Simulation summary

| Compound | Space group | Theory | Heat of formation [eV per atom] |
|---|---|---|---|
| orthorhombic Sc5HfZr2 | No. 55 | r2SCAN | 0.07 |
| rhombohedral DyHI2 | No. 160 | r²SCAN+rVV10 | -1.40 |
| tetragonal LiCeOSe | No. 129 | r2SCAN | -2.63 |
| Cs3PbHg2F9 | P-3m1 | r2SCAN | -2.37 |